{"formula": "GaScY2N", "sg": "No. 123", "case": "neutral Ga_Sc, 30-atom supercell, referenced to the pure elements", "xc": "HSE", "remark": "doubtful: it includes the strain energy of another functional's geometry", "energy of formation [eV]": 1.5}